DFT results

AlP(110) on top of Bi<sub>2</sub>O<sub>2</sub>Se(103); r2SCAN+rVV10; W<sub>sep</sub> 1.31 J/m^2; smallest cross-interface atomic separation 1.73 Å; interface dipole potential step ΔV 0.76 eV
HfSiO<sub>4</sub>(101) on top of YBO<sub>3</sub>(100); r2SCAN+rVV10; W<sub>sep</sub> 2.39 J/m^2; smallest cross-interface atomic separation 2.12 Å; interface dipole potential step ΔV -0.01 eV
TiN(001) on top of NaCl(110); r2SCAN+rVV10 (remark: this method failed a lab check: a work of adhesion's change between two substrates); W<sub>sep</sub> 0.40 J/m^2; work of adhesion W<sub>ad</sub> (at most 2γ_metal) 0.40 J/m^2; equilibrium wetting angle θ<sub>eq</sub> 141 degrees
cubic ZrO<sub>2</sub>(111) on top of As<sub>2</sub>Te<sub>3</sub>(001); r2SCAN+rVV10; W<sub>sep</sub> 0.30 J/m^2; smallest cross-interface atomic separation 2.74 Å; interface dipole potential step ΔV 0.13 eV